First-principles data

## low quartz (silicon dioxide), boron at an interstitial site (B_i), charge +2, spin 1/2, about C1 symmetry, nucleus: O with 1 B at 1.52 Å and 2 Si at 1.70 to 1.75 Å, 1.52 Å from the atom with the most spin
r2SCAN on HSE06 geometries results
remark: this charge is never the stable one; in a test radical the isotropic part was over 25% off the all-electron value
isotropic hyperfine parameter a for ¹⁷O: -53.3 MHz
anisotropic part b of the ¹⁷O hyperfine interaction (A∥ = a_iso + 2b): -8.50 MHz

## baddeleyite-type hafnia, molybdenum at an interstitial site (Mo_i), charge -3, spin 1/2, about C1 symmetry, nucleus: O with 3 Hf at 2.01 to 2.14 Å, 3.1 Å from the atom with the most spin
r2SCAN on HSE06 geometries results
remark: this charge is never the stable one; in a test radical the isotropic part was over 25% off the all-electron value
isotropic hyperfine parameter a for ¹⁷O: -20.9 MHz
anisotropic part b of the ¹⁷O hyperfine interaction (A∥ = a_iso + 2b): -5.85 MHz